Formula & Space group & Method & Remark & Result \\
\hline
gold strontium tin oxide (Au₂SrSnO₄) & #164 & WC & doubtful & density of states within about 0.2 eV of the Fermi level 0.715 states/eV per atom \\
ordered MoSe₀.₅Te₁.₅ & #156 & GW (G₀W₀@PBEsol) & - & theoretical band gap 0.9 eV \\